Computed values

| Compound | Symmetry | Case | Functional | Electron affinity χ [eV] |
|---|---|---|---|---|
| BaAu2SnS4 | I222 | (010) surface, 7.7 Å film | r²SCAN | 4.01 |